Calculated properties

Calculations on In2GaP3 (Cmc21) with DFT (LDA) yield a computed minimum vertical band gap of 0.559 eV.